Calculated properties

Within RPBE + harmonic transition-state theory on rescaled rev-vdW-DF2 geometries and vibrations, outward hopping of atomic H at the Rh(110) facet (1.6 H atoms/nm², from its most stable site 2.15 to 4.3 Å deep to that up to 2.15 Å deep, no tunneling) is found to have a log10 of the rate constant in s⁻¹ (200 °C) of 8.4, a log10 of the rate constant in s⁻¹ (300 °C) of 9.1 and a log10 of the rate constant in s⁻¹ (400 °C) of 9.7.

Within RPBE//rev-vdW-DF2, cyclo[CH(SiH2)CHCHCHCH] adsorbed on Si-terminated C54-TiSi2(111) (remark: the same calculation in rev-vdW-DF2 missed its lab check) is found to have a formation energy (against SiH4(g), CH4(g) and H2(g)) of 6.85 eV.

Within PBE0-D3(BJ)//ωB97X-D3(BJ), PHBr2 → PHBr + Br (gas phase) (remark: not checked against measurements) is found to have a bond dissociation energy at 0 K of 2.68 eV.

An N atom (in H3N2; bonded to H and N, and to 2 Mo of the surface) of the adsorbed product of the step N2H4 → NHNH2* + H* (N2H4 dissociates at a bond to H) on Mo(110) surface with a 1/2 ML (2×1) oxygen overlayer in threefold sites (coverage 0.89 per nm²) was studied in r2SCAN ΔSCF on r2SCAN+rVV10 geometries (remark: the product may have lower forms), where its core-level N 1s binding energy (from the Fermi level, calibrated to one measured line) equals 399.19 eV.

Within HSE06 (partly with r2SCAN force constants) + T-matrix and Boltzmann transport, Ti on Sn's site in rutile SnO2 (space group P42/mnm) (neutral, averaged over directions) (remark: the same calculation in r2SCAN missed its lab check) is found to have a lattice thermal conductivity at 300 K (1e17 defects/cm³) of 47.7 W/(m K), a lattice thermal conductivity at 300 K (1e18 defects/cm³) of 47.7 W/(m K), a lattice thermal conductivity at 300 K (1e19 defects/cm³) of 47.2 W/(m K), a lattice thermal conductivity at 300 K (1e20 defects/cm³) of 43.0 W/(m K) and a lattice thermal conductivity at 300 K (1e21 defects/cm³) of 27.3 W/(m K).

the gas-phase dissociation SnH2Me → SnHMe + H was studied in CCSD(T)//ωB97X-D3(BJ) (remark: not checked against measurements), where its bond dissociation energy at 0 K equals 1.98 eV.

the gas-phase dissociation Ag(dmae) → Ag + dmae (dmae: 2-dimethylaminoethoxo) was studied in PBE0-D3(BJ)//ωB97X-D3(BJ) (remark: not checked against measurements), where its bond dissociation energy at 0 K equals 1.89 eV.

antipolar orthorhombic (Pbca) Hf0.5Zr0.5O2 with Fe on 12.5% of the cation sites and compensating vacancies on 3.12% of the O sites (stress-free, one quasi-random Hf14Zr14Fe4O62 cell) was studied in DFT-r2SCAN (remark: not checked against measurements), where its shortest edge of the pseudocubic cell equals 5.031 Å, its middle edge of the pseudocubic cell equals 5.045 Å and its longest edge of the pseudocubic cell equals 5.211 Å.

Within r2SCAN+rVV10//rev-vdW-DF2, the reaction Ru(cyclo[CH2CHCHCHCHCH])* → Ru* + cyclo[CH2CHCHCHCHCH]* on Ru(0001) precovered with 9.8 O per nm² (1.02 nm² cell) (remark: the same calculation in rev-vdW-DF2 missed its lab check on clean surfaces' barriers; the barrier may be too high, as the path starts above the reactants' lowest state; the layer rearranges into a higher form than its reference, and a lower one may exist; the clean surface's value is doubtful; DFT didn't follow the whole path; it binds differently on the clean surface) is found to have an energy of the transition state less that on the clean surface, both relative to the gas of 2.40 eV.

Within DFT-r2SCAN, the phosphorus-oxygen pair (P(Ge)–O(i)) in Ge (at the measured lattice, charge +1) is found to have a Bader charge of Ge (one atom 2.5 Å from the defect's centre) of 0.16 e, a Bader charge of Ge (one atom 2.6 Å from the defect's centre) of 0.50 e, a Bader charge of Ge (one atom 2.7 Å from the defect's centre) of 0.12 e, a Bader charge of Ge (one atom 2.8 Å from the defect's centre) of 0.12 e, a Bader charge of Ge (one atom 3.7 Å from the defect's centre) of 0.01 e and a Bader charge of Ge (mean over 3 atoms 3.8 Å from the defect's centre) of 0.00 e.

the gas-phase dissociation CrO2H(OiPr) → CrO2(OiPr) + H was studied in B2GP-PLYP-D3(BJ)//ωB97X-D3(BJ) (remark: not checked against measurements; the double hybrid and the other functionals disagree; spin-contaminated), where its bond dissociation energy at 0 K equals 4.73 eV.

Within r2SCAN+rVV10, the reaction Ge-O + H2O → Ge-OH + H-O of one molecule with one Ge-O bond in amorphous GeO2 (at one 1.75 Å bond picked for a low transition state, with the attacked Ge bonded to 4 O, and the leaving O to 2 Ge at an angle of 126° to the bond, before the molecule comes) (remark: a learned potential made the glass) is found to have a Bader charge of the attacked Ge of 2.51 e and a Bader charge of the leaving O of -1.24 e.

An O atom (bonded to 1 In and 2 Zn; 3.49 Å from the defect) at interstitial H (charge +1; as a hydroxyl; nearest metals In at 2.5 Å, Zn at 2.5 Å, In at 2.7 Å, In at 2.7 Å and Zn at 2.7 Å) in a-In–Ga–Zn–O with cation ratio In:Ga:Zn = 1:1:2 was studied in DFT-r2SCAN (remark: such values missed their lab check; a learned potential made the glass), where its quadrupole coupling C_Q of ¹⁷O equals -2.06 MHz and its field-gradient asymmetry η equals 0.42.

Within r2SCAN on HSE06 geometries, the oxygen-vacancy pair (O(N)–V(N)) in beta-Si3N4 (space group P6_3/m) (charge -1, spin 1/2, on the N site with 3 Si at a mean 1.73 Å and the N site with 3 Si at a mean 1.74 Å, about Cs symmetry, nucleus: O with 2 Si at 1.64 to 1.65 Å, part of the defect, 2.77 Å from the atom with the most spin) (remark: in a test radical the isotropic part was over 25% off the all-electron value) is found to have an isotropic ¹⁷O hyperfine coupling a of -25.4 MHz and an axial ¹⁷O hyperfine coupling b (A∥ = a + 2b) of -2.24 MHz.

Within transition-state theory on ωB97M-V//PBE0-D3(BJ), the gas-phase reaction SiMe3(OiPr) → SiMe3(OH) + propene (remark: not checked against measurements) is found to have a log10 of the high-pressure rate constant in s⁻¹ (200 °C) of -15.0, a log10 of the high-pressure rate constant in s⁻¹ (300 °C) of -9.9 and a log10 of the high-pressure rate constant in s⁻¹ (400 °C) of -6.3.

Within HSE06 on r2SCAN geometries, an O atom (bonded to 2 In and 2 Zn; 3.80 Å from the defect) at interstitial H (charge +1; as a hydroxyl; nearest metals Ga at 2.3 Å, Zn at 2.6 Å, In at 2.8 Å, In at 2.9 Å and In at 3.0 Å) in amorphous InGaZnO4 (remark: such values missed their lab check; a learned potential made the glass; includes a lasting rearrangement of the glass) is found to have a quadrupole coupling C_Q of ¹⁷O of -3.44 MHz.

the gas-phase dissociative ionization e⁻ + NHMe → NMe⁺ (rearranged) + H + 2 e⁻ (parent molecule: methylaminyl radical) was studied in ωB97M-V//ωB97X-D3(BJ) (remark: not checked against measurements), where its thermochemical threshold energy at 0 K equals 11.14 eV.

Within DFT-HSE06, a fluorine interstitial in Ga1 N1 (charge 0, spin 1/2, about Cs symmetry, nucleus: Ga with 4 N at 1.95 Å, 1.95 Å from the atom with the most spin, mean of 2 alike) (remark: this charge is never the stable one; the isotropic part lacks core polarization) is found to have an isotropic ⁶⁹Ga hyperfine coupling a of -70.8 MHz and an axial ⁶⁹Ga hyperfine coupling b (A∥ = a + 2b) of -1.72 MHz.

A surface O atom (bonded to H and Si, and to Hf of the adsorbate; 0.2 Å below the adsorbate-free surface's top heavy atom) beside the adsorbed product of the step O-Hf(MeCp)2(OMe)* + O3 → O-Hf(MeCp)(OMe)(MeCpO3)* (earlier: Hf(MeCp)2Me(OMe) binds at O-H and loses Me as CH4) on SiO2(101) (α-cristobalite, single SiOH: 4.9 nm⁻²) (coverage 0.61 per nm²) was studied in HSE06 ΔSCF on r2SCAN+rVV10 geometries (remark: its lab check passed, but had no case like this; the product may have lower forms), where its core-level O 1s binding energy (from the vacuum level of the adsorbate-free surface, calibrated to one measured line) equals 538.96 eV and its core-level O 1s binding-energy shift (relative to the substrate's own line) equals 1.01 eV.

The reaction C6H11* + H2 → C6H12 + H* at a full inhibitor layer of 3-hexyne (bound by hexyne + H* → C6H11*; 3.0 per nm²) on hydroxylated m-ZrO2(-111), bridging OH coverage 4.5 nm⁻² (1.33 nm² cell, gas at 10 Pa) was studied in transition-state theory on HSE06-D3(BJ)//r2SCAN+rVV10 (remark: r2SCAN+rVV10 missed its lab check on layers' densities and losses; the adsorbed and transition states count from slightly different forms of the surface; the reference surface relaxed to a lower form; with estimated vibrations), where its log10 of the rate constant of the reaction from the adsorbed state in s⁻¹ (250 °C) equals -14.5.

Within DFT-r2SCAN, a primary O recoil in Mg1 O1 (space group Fm-3m) (bonded to 6 Mg, 184-atom cell at 0 K, kicked about 3° off [110], 44° from pointing at a bonded neighbour, on a line that passes 0.2 Å from the O atom 3.0 Å ahead, one trajectory after a recoil of 20.6 eV) (remark: not checked against measurements) is found to have a potential energy over the perfect crystal's (at the trajectory's highest frame) of 16.39 eV.

Within PBE0-D3(BJ)/SMD//B3LYP-D4, the breaking of the silicon–germanium bond of Si(GeH3)(OH)2-GeH3, a cluster mimicking SiGe, by the F⁻ anion with the NH4⁺ cation in water (3 further explicit waters, etchant at 1 mol/L, its parts already together, associative path) (remark: this method missed its lab check; the change with temperature is unreliable; ωB97M-V's barriers for Ge and SiGe are far above those from measured etch rates) is found to have a log10 of the Eyring rate per bond in s⁻¹ (80 °C, 1 mol/L of preassociated etchant) of 5.0.

The reaction Si-OH + H2O → Si-OH + H2O of one molecule with one Si-OH bond in non-crystalline SiO2 with 1 mol of OH per 6 mol of Si (simulation cell Si36O75H6) (at one 1.62 Å bond picked for a low transition state, with the attacked Si bonded to 4 O, and the leaving O to 1 H and 1 Si at an angle of 114° to the bond) was studied in r2SCAN+rVV10 (remark: barely checked against measurements; the glass is a bond-switching model; probably about 0.2 eV too low, to judge by coupled cluster on molecules; the highest of 2 saddles), where its transition-state energy (relative to the free gas and the empty glass) equals 0.62 eV and its activation barrier (from the molecule's lowest state beside the bond) equals 1.46 eV.

Within ωB97M-V/SMD//B3LYP-D4 with no outer waters, the aqueous equilibrium [Fe(H2O)6]²⁺ + H3SiO4⁻ ⇌ [Fe(H3SiO4)(H2O)5]⁺ + H2O (ligand, in any protonation state: silicate) (remark: this method missed its lab check; the method's mean absolute error on like measurements is 8.1 log units) is found to have a log10 of the binding constant at 25 °C of 10.6 and a standard Gibbs energy of reaction at 25 °C of -60.5 kJ/mol.